Simulation summary

DD-PBE0 on HSE06 geometries gives the C_{Al}-Zn_{Al} associate in sapphire (alumina) (charge -1, spin 1/2, about C1 symmetry, nucleus: Al with 6 O at 1.76 to 2.22 Å, 3.21 Å from the atom with the most spin) (remark: the isotropic part lacks core polarization) an isotropic hyperfine parameter a for ²⁷Al of 11.4 MHz and a ²⁷Al dipolar hyperfine coupling b (A∥ = a_iso + 2b) of 1.26 MHz. HSE predicts that the Sc_{Al}-Ti_{Al} associate in aluminum nitride (charge -1, spin 1, about Cs symmetry, nucleus: Al with 4 N at 1.84 to 1.90 Å, 3.18 Å from the atom with the most spin, mean of 2 alike) (remark: the isotropic part lacks core polarization) has an isotropic hyperfine parameter a for ²⁷Al of 10.1 MHz and a ²⁷Al dipolar hyperfine coupling b (A∥ = a_iso + 2b) of 0.76 MHz.